PET-MAD-S 1.6+D3(BJ) (machine-learned potential) gives KAg2VO4 [I-42m] (remark: doubtful: it relaxed to a cell whose proportions differ from the given one's by over 8%; without LO-TO splitting) a highest Γ-point phonon frequency of 767 1/cm.
PBEsol gives Cu2HgSiSe2Te2 [Fmm2] (remark: without LO-TO splitting) a highest Γ-point phonon frequency of 372 1/cm.
PBEsol gives Sc4Au2AgGa [R-3m] (remark: without LO-TO splitting) a highest Γ-point phonon frequency of 215 1/cm.
PBEsol gives Ni2Cu7 [P-31m] (remark: without LO-TO splitting) a highest Γ-point phonon frequency of 255 1/cm.
rVV10 gives P2WO8 [P-3m1] (remark: without LO-TO splitting) a highest Γ-point phonon frequency of 1246 1/cm.
PBEsol predicts that Sc2PtSn [P21/m] (remark: without LO-TO splitting) has a highest Γ-point phonon frequency of 261 1/cm.
PBEsol gives AgCu3 [P4/nmm] (remark: without LO-TO splitting) a highest Γ-point phonon frequency of 250 1/cm.
PBEsol predicts that SrRhGa3 [I4mm] (remark: without LO-TO splitting) has a highest Γ-point phonon frequency of 226 1/cm.
PBEsol predicts that HfNi8 [I4/mmm] (remark: without LO-TO splitting) has a highest Γ-point phonon frequency of 280 1/cm.
SevenNet-l3i5 (machine-learned potential) predicts that Sc3Zr2Co2 [C2/m] (remark: without LO-TO splitting) has a highest Γ-point phonon frequency of 196 1/cm.
PBEsol predicts that BaPdGe [P213] (remark: without LO-TO splitting) has a highest Γ-point phonon frequency of 239 1/cm.
PET-OMAD-S (machine-learned potential) gives LaY2ScIn4 [R-3m] (remark: without LO-TO splitting) a highest Γ-point phonon frequency of 151 1/cm.
PBEsol gives HfNbTi3C5 [I4mm] (remark: without LO-TO splitting) a highest Γ-point phonon frequency of 680 1/cm.
PBEsol predicts that Fr2RbSb [P63/mmc] (remark: without LO-TO splitting) has a highest Γ-point phonon frequency of 86 1/cm.
PBEsol gives Cu7Zn2 [P-62m] (remark: without LO-TO splitting) a highest Γ-point phonon frequency of 254 1/cm.
MACE-MPA-0 (machine-learned potential) predicts that V4Pd5 [I4/mmm] (remark: without LO-TO splitting) has a highest Γ-point phonon frequency of 231 1/cm.
PET-OMat-S (machine-learned potential) predicts that Rh2Pt [Pnma] (remark: without LO-TO splitting) has a highest Γ-point phonon frequency of 212 1/cm.
PET-OMat-S (machine-learned potential) gives Ti4Fe5Ga [P4/mmm] (remark: without LO-TO splitting) a highest Γ-point phonon frequency of 372 1/cm.
SevenNet-l3i5 (machine-learned potential) gives YPt2Ge2 [P4/nmm] (remark: doubtful: it relaxed to a cell whose proportions differ from the given one's by over 8%; without LO-TO splitting) a highest Γ-point phonon frequency of 252 1/cm.
PET-OMAD-S (machine-learned potential) predicts that RbKCaH4 [I4mm] (remark: without LO-TO splitting) has a highest Γ-point phonon frequency of 1218 1/cm.
PET-OMat-S (machine-learned potential) predicts that Ta3W2Mo [P3m1] (remark: without LO-TO splitting) has a highest Γ-point phonon frequency of 220 1/cm.
PET-OMat-S+D3(BJ) (machine-learned potential) predicts that Cu2SiTe3 [Fdd2] (remark: without LO-TO splitting) has a highest Γ-point phonon frequency of 364 1/cm.
PBEsol predicts that Sc5RhPd4 [P4/mmm] (remark: without LO-TO splitting) has a highest Γ-point phonon frequency of 277 1/cm.
PBEsol gives Y4ZnC2Bi [P-6m2] (remark: without LO-TO splitting) a highest Γ-point phonon frequency of 429 1/cm.
PBEsol gives Ta4MoCr [P4/mmm] (remark: without LO-TO splitting) a highest Γ-point phonon frequency of 246 1/cm.
PBEsol predicts that LaAgF4 [P4/mmm] (remark: without LO-TO splitting) has a highest Γ-point phonon frequency of 371 1/cm.
PBEsol predicts that Y4Rh2Au [R-3m] (remark: without LO-TO splitting) has a highest Γ-point phonon frequency of 178 1/cm.
PET-MAD-S 1.6+D3(BJ) (machine-learned potential) predicts that Cs2CuAuCl2Br4 [I4/mmm] (remark: without LO-TO splitting) has a highest Γ-point phonon frequency of 383 1/cm.
PET-MAD-S 1.6 (machine-learned potential) gives Ti2Pt3 [Cmcm] (remark: without LO-TO splitting) a highest Γ-point phonon frequency of 277 1/cm.
PET-MAD-S 1.6 (machine-learned potential) predicts that K2N2F [C2/m] (remark: without LO-TO splitting) has a highest Γ-point phonon frequency of 1948 1/cm.
PBEsol gives Sc3Ru2Al [P4/mmm] (remark: without LO-TO splitting) a highest Γ-point phonon frequency of 329 1/cm.
PBEsol gives KCdBiCl6 [P312] (remark: without LO-TO splitting) a highest Γ-point phonon frequency of 246 1/cm.